Computed values

Rh3IrGe4 (space group Pm), neutral Ge vacancy (site 4 of 4), 32-atom cell / vdW-DF-cx / density of states within about 0.4 eV of the Fermi level: 0.513 states/eV per atom
Al2Ti2Hf, (100) slab, slab thickness of about 7 Å, indexed in the ordered cell, Al atoms nearest the surface replaced with Mg / DFT (r2SCAN) (remark: doubtful) / net magnetic moment: 0.35 μB per atom
Ga2TeSe (space group P3m1), neutral Ga vacancy (site 6 of 6), 36-atom cell / DFT (LDA) / theoretical gap between filled and empty levels: 0.000 eV
OsLi4H6 (space group No. 167), point defect Rh_Os, 1-in-4 replacement / r²SCAN+rVV10 / substitution energy: 0.71 eV